Calculated properties

| Formula | Symmetry | System | Functional | Remark | Result |
|---|---|---|---|---|---|
| vacant O site near the boundary between non-crystalline HfO2 and non-crystalline InGaZnO4 | - | 0.8 Å into the amorphous InGaZnO4 from interface 1, total charge +2, reaction: H in the O vacancy + H on a nearby anion → the vacancy + H2 | HISS + transition-state theory with a kT/h prefactor | one path at one site in one model; not checked against measurements | log10 of the zero-point-corrected forward rate per second (at 125 °C) -3.7; log10 of the zero-point-corrected forward rate per second (at 400 °C) 3.3; log10 of the zero-point-corrected reverse rate per second (at 125 °C) 6.9; log10 of the zero-point-corrected reverse rate per second (at 400 °C) 9.6 |
| Ru interstitial in a-Zn2SiO4 | - | charge 0 e, most stable site in each amorphous cell, cell-averaged | PBEsol on r²SCAN geometries | not checked against measurements; a learned potential made the glass | solution energy (against bulk Ru) 3.11 eV; solution energy (against a free Ru atom) -4.66 eV |
| decomposition of chemisorbed or physisorbed CH3NC(CH3)NC to surface-bound CH2NC(CH3)NC and H on Co/Si-terminated CoSi(100) | - | - | rev-vdW-DF2 | this method missed its lab check | activation barrier from the adsorbed reactant 0.67 eV |
| amorphous SiOCN containing 11 atomic percent hydrogen (modeled as Si40O40N18C10H14) | - | one H2O molecule, bottleneck of one cell, d(center–nearest atom) = 3.09 Å in the unperturbed host, guest–host d_min = 2.18 Å for H···O | r²SCAN+rVV10 | the glass is a bond-switching model; for the intact gas, which may also react with the glass; the top is approximate, as no saddle converged | length of the hop over the barrier 1.6 Å; largest net move of an atom of the glass in the hop over the barrier 0.2 Å; barrier of that single hop from its shallower side (at coarser settings) 0.00 eV; barrier of that single hop from its deeper side (at coarser settings) 0.10 eV |
| diamond cubic Si | Fd-3m | Au on Si's site next to interstitial H, charge +1, spin 1/2, about C1 symmetry, nucleus: Au with 1 H at 1.73 Å and 4 Si at 2.36 to 2.60 Å, part of the defect, 2.49 Å from the atom with the most spin | hybrid DFT (HSE06) | transition-metal guests' couplings missed their lab check; rough, as it's sensitive to the k-mesh | principal ¹⁹⁷Au hyperfine value (smallest in size) 4.77 MHz; principal ¹⁹⁷Au hyperfine value (middle in size) -48.8 MHz; principal ¹⁹⁷Au hyperfine value (largest in size) -50.6 MHz; core-polarization part of the isotropic ¹⁹⁷Au hyperfine coupling -2.83 MHz |
| monoclinic Ni2TaTe3 | P2_1/m, no. 11 | geometry optimized at the r²SCAN level, axis convention b < a < c | PBEsol + Boltzmann transport with a constant relaxation time | the same calculation in r2SCAN missed its lab check on Hall coefficients for a constant mean free path; without dispersion, so weakly bound layers or chains may lie too far apart; the mean Hall coefficient's sign depends on the scattering that is assumed; so anisotropic that a polycrystal's value can lie far from the mean | ordinary weak-field Hall coefficient at 295 K (negative if electron-like) (averaged over directions) -9.86 ×10⁻¹⁰ m³/C |
| Dy-doped, O-deficient anatase TiO2 (2 Dy_Ti + 1 V_O in 16 f.u.) | - | lowest in energy of the arrangements tried, relaxed to σij = 0, P1 space group, ideal anatase frame with a ≤ b, one domain, fixed-strain response at 0 K | DFT (PBEsol) | the same calculation in r2SCAN+rVV10 missed its lab check; the anatase cell is probably only metastable; functionals disagree on whether it's polar; the cell is polar, so this may be a frozen ferroelectric's response | lowest principal static permittivity 24.2; middle principal static permittivity 47.8; highest principal static permittivity 55.2 |
| bilayer-stepped 4H-SiC(000-1), otherwise H-saturated | - | reaction SiH2(g) + CH3* → CH2(SiH3)* (insertion in a surface bond) at a surface Si atom at a step's edge, H on an adjacent Si, 2.62 nm² surface cell | ωB97M-V//r²SCAN+rVV10 | not checked against measurements; a structure isn't fully relaxed | adsorption energy before reaction (negative if bound) -0.43 eV; reaction energy (from the separated reactants to the product) -2.42 eV |
| an interstitial O2 molecule in amorphous In-Zn oxide (In:Zn = 1:3) | - | at a site beside a void where it rests at charge 0 as a triplet O2 molecule, with O bonded to no metal, and O bonded to Zn at 2.47 Å, Fermi level at the conduction band minimum, against O2 gas | hybrid DFT (HSE06) | a learned potential made the glass; not checked against measurements, and a related check on crystals missed; without dispersion; one site in one model | formation energy (charge 0) 1.26 eV; formation energy (charge -1) 0.76 eV |
| O-covered Mo(110) (0.50 ML, threefold sites, 2×1) | - | O atom (bonded to H and C; donating an H bond to O) of intact adsorbed acetic acid, surface coverage 0.89 nm⁻² | r²SCAN on r²SCAN+rVV10 geometries | - | Bader charge of O (ground state) -1.21 e; Bader charge of O (with the core hole, counting its charge) -0.73 e; adsorbate's gain of Bader electrons with the core hole (which overstates the charge transfer) 0.65 |
| gas-phase dissociative electron attachment e⁻ + TaCl5(NHMe2) → TaCl4(NHMe2) + Cl⁻ | - | - | PBE0-D3(BJ)//ωB97X-D3(BJ) | not checked against measurements | thermochemical threshold energy at 0 K 0.15 eV |
| amorphous InGaZnO4 of low density (5.53 g/cm³) | - | O atom (bonded to 2 In and 1 Ga at 1.89 to 2.16 Å), defect-free, quenched sample 6 | r²SCAN with semicore states | such values missed their lab check; a learned potential made the glass | quadrupole coupling C_Q of ¹⁷O 5.00 MHz |
| amorphous InGaO_x (In/Ga = 1/2) | - | O atom (bonded to 1 In and 2 Ga; 3.44 Å from the defect) at interstitial H (charge -1; as a hydroxyl; nearest metals Ga at 2.4 Å, In at 2.5 Å, In at 2.8 Å, Ga at 2.9 Å and Ga at 3.0 Å) | DFT (r2SCAN) | such values missed their lab check; a learned potential made the glass; it may ionize in a larger cell; metals trap two of the electrons, and in HSE06 such forms are almost never as stable as charge +1 | quadrupole coupling C_Q of ¹⁷O 4.95 MHz; field-gradient asymmetry η 0.10 |
| one F atom replacing one O atom in amorphous In-Ga-Zn oxide (In:Ga:Zn atomic ratio 1:2:1) | - | O site, original bond lengths 1.86 Å (Ga), 2.06 Å (In), 2.16 Å (In), Fermi energy at the CBM, relative to ½F2 and ½O2 | DD-PBE0 | a learned potential made the glass; not checked against measurements; one site in one model; may include the glass's own relaxation; the ion has left its site, so it's more like an interstitial near a neutral vacancy | formation energy (charge -1) -0.45 eV |
| Σ5 (210)[001] symmetric tilt grain boundary in rock-salt TiC | - | - | PBEsol + Landauer transport | the same calculation in r2SCAN missed its lab check on pure metals' clean boundaries | specific resistance 11.9 fΩ m²; mean electron reflection probability 79.0 %; Landauer conductance per area 0.06653 ×10¹⁵ S/m² |
| the reaction CH3CHCH2* → CH2CHCH2* + H* on Ir(211) precovered with 3.7 O per nm² | - | 1.09 nm² cell | rev-vdW-DF2 | this method missed its lab check on clean surfaces' barriers; the barrier may be too high, as the path starts above the reactants' lowest state; any barrier to entering the layer is left out | energy of the transition state relative to the gas-phase reactant -0.81 eV |
| N2H4* → 2 NH2* on acac-precovered Rh(111) (1.3 acac/nm²) | - | 1.57 nm² cell, acac: acetylacetonate | RPBE//rev-vdW-DF2 | the clean surface's cell may differ in width | energy of the transition state less that on the clean surface, both relative to the gas -0.03 eV |
| bare (0001)-oriented cobalt surface | - | surface Co atom (bonded to 9 Co, and to 2 C of the adsorbate; 0.1 Å above the adsorbate-free surface's top heavy atom; one of 2 alike) beside reacted MgCp2 (split into C5H5Mg (on Co) and C5H5 (on Co)), surface coverage 1.19 nm⁻² | RPBE ΔSCF on r²SCAN+rVV10 geometries | its lab check passed, but had no case like this; other products may be lower; about the mean of a spin-split line | core-level Co 2p3/2 binding-energy shift (relative to the substrate's own line) -0.14 eV |
| Co(CH3CH(CH3)NCHCNCH(CH3)CH3)(iPr-dad) adsorbed on Si-terminated CoSi2(111) | - | iPr-dad: 1,4-diisopropyl-1,4-diazabutadiene | optB88-vdW//rev-vdW-DF2 | the same calculation in rev-vdW-DF2 missed its lab check; close to its periodic image, so may depend on the cell's size | formation energy (against Co(s), CH4(g), NH3(g) and H2(g)) 11.91 eV |
| the aqueous cleavage of the Si-Si bond of SiH(OSiH3)(SiH3)-SiH3 (a cluster model of silicon's native oxide) by water | - | 3 further explicit waters, in pure water, associative path | ωB97M-V/C-PCM//B3LYP-D4 | this method missed its lab check; in ωB97M-V/SMD it lies below a neighboring minimum, so is no barrier from that side | Gibbs energy of the second transition state relative to the separated reactants (H transfer, 25 °C) 92.7 kJ/mol |
| (10-12)[1-210] symmetric tilt grain boundary in hcp Ru | - | laterally clamped tension normal to the boundary at 0 K, bicrystal with 32 sites, least width 2.7 Å, boundary spacing 13 Å, 450 eV energy cutoff, clean bicrystal length as gauge length, tension counted positive | RPBE | not fully relaxed | normal stress (at 18% strain) 20.8 GPa |
| clean hexagonal La2O3(0001) | - | Si atom (in C3H9Si; bonded to 3 C, and to O of the surface) of the adsorbed product of the step SiMe3(NMe2) → SiMe3* + NMe2*, surface coverage 0.83 nm⁻² | r²SCAN ΔSCF on r²SCAN+rVV10 geometries | not checked against measurements; the product may have lower forms; a little less sure, as it converged slowly | core-level Si 2p3/2 binding-energy shift (relative to Si bonded to N and 3 C in gaseous SiMe3(NMe2)) -0.43 eV; final-state (screening) part of the Si 2p3/2 shift (relative to Si bonded to N and 3 C in gaseous SiMe3(NMe2)) -0.98 eV |
| vacancy-compensated Sr-doped HfO2 in the antipolar Pbca structure, 3.12% Sr on cation sites, 1.56% V_O on O sites | - | -3% biaxial strain relative to the polar phase's (001) plane, lowest-energy orientation for this phase, one Hf31SrO63 SQS cell | r²SCAN+rVV10 | not checked against measurements | shortest edge of the pseudocubic cell 4.872 Å; middle edge of the pseudocubic cell 5.086 Å; longest edge of the pseudocubic cell 5.284 Å |
| single gas-phase pair of neutral Sr and Mo atoms | - | lowest-energy electronic state found | scalar-relativistic r²SCAN | - | energy of the next electron configuration found above the lowest (2.6 Å apart) 0.19 eV; energy of the next electron configuration found above the lowest (2.8 Å apart) 0.23 eV; energy of the next electron configuration found above the lowest (3 Å apart) 0.57 eV |